First-principles data

MS2 run on Ga3Al3P5As (P1), neutral native phosphorus interstitial, 24-site supercell, all Δμ = 0 relative to the elemental phases (remark: doubtful: it includes the strain energy of another functional's geometry) finished: ΔE_f = 3.54 eV